optB88-vdW gives TaNb2As in I-4 (remark: doubtful: it includes the strain energy of another functional's geometry) a formation energy of -0.31 eV per atom.
optB88-vdW predicts that tau-Co$_{20}$Al$_{3}$B$_{6}$ (remark: doubtful: it includes the strain energy of another functional's geometry) has a formation energy of -0.28 eV per atom.